{"formula": "Pt3 Sc2 Ti1", "sg": "Immm", "xc": "r2SCAN", "net spin moment [μB per atom]": 0.0}
{"formula": "Y2Ti2Co15", "sg": "R-3m", "xc": "r2SCAN", "net spin moment [μB per atom]": 1.1}
{"formula": "F6 Mg1 W1", "sg": "R-3", "xc": "r2SCAN", "remark": "the magnetic order is undecided", "net spin moment [μB per atom]": 0.2}
{"formula": "Bi1 Sc1 Te3", "sg": "R3m", "xc": "optB88-vdW", "net spin moment [μB per atom]": 0.0}
{"formula": "Cl2 Dy1 I1", "sg": "C2/m", "xc": "rev-vdW-DF2", "remark": "4f moments left out", "net spin moment [μB per atom]": 0.0}
{"formula": "La1 Ni1 O4", "sg": "P-1", "xc": "r2SCAN+U", "net spin moment [μB per atom]": 0.0}
{"formula": "Ba2 La2 Se5", "sg": "Cmcm", "xc": "r2SCAN+rVV10", "net spin moment [μB per atom]": 0.0}
{"formula": "Si1 Te4 Zn2", "sg": "Pnma", "xc": "r2SCAN", "net spin moment [μB per atom]": 0.0}
{"formula": "Ti2CN", "sg": "R-3m", "xc": "r2SCAN", "net spin moment [μB per atom]": 0.0}
{"formula": "Ba2 Ir3 O8", "sg": "R-3m", "xc": "r2SCAN", "remark": "the magnetic order is undecided", "net spin moment [μB per atom]": 0.0}
{"formula": "B3 Ti1 V1", "sg": "Cmcm", "xc": "r2SCAN", "net spin moment [μB per atom]": 0.0}
{"formula": "Nb3Se2", "sg": "I4/mmm", "xc": "r2SCAN", "net spin moment [μB per atom]": 0.0}
{"formula": "Al3 F2 K1 Mg2 O10 Si2", "sg": "C2", "xc": "r2SCAN", "net spin moment [μB per atom]": 0.0}
{"formula": "K1 Na1 Nb2 O6", "sg": "Pm", "xc": "HSEsol", "net spin moment [μB per atom]": 0.0}
{"formula": "Ga3 Y4 Zn1", "sg": "Imm2", "xc": "r2SCAN", "net spin moment [μB per atom]": 0.1}
{"formula": "In1 K1 Se2", "sg": "I-42d", "xc": "r2SCAN", "net spin moment [μB per atom]": 0.0}
{"formula": "Ga1 Sb3 Ta2", "sg": "P-4m2", "xc": "r2SCAN", "net spin moment [μB per atom]": 0.0}
{"formula": "DyB2C2", "sg": "P4/mbm", "xc": "PBEsol", "remark": "4f moments left out", "net spin moment [μB per atom]": 0.0}
{"formula": "Cu8 Pd1 Sc3", "sg": "R-3m", "xc": "r2SCAN", "net spin moment [μB per atom]": 0.0}
{"formula": "Sb1 Tc2 Ti1", "sg": "Fm-3m", "xc": "r2SCAN", "net spin moment [μB per atom]": 0.0}
{"formula": "Cu8 Ni4 Y1", "sg": "I4/mmm", "xc": "r2SCAN", "net spin moment [μB per atom]": 0.0}
{"formula": "La1 Mg2 P3 Zn1", "sg": "P6₃/mmc", "xc": "r2SCAN", "net spin moment [μB per atom]": 0.0}
{"formula": "Al6 Fe5 Mn1", "sg": "C2/m", "xc": "r2SCAN", "net spin moment [μB per atom]": 0.0}
{"formula": "CuNbO3", "sg": "C2/m", "xc": "r2SCAN", "net spin moment [μB per atom]": 0.0}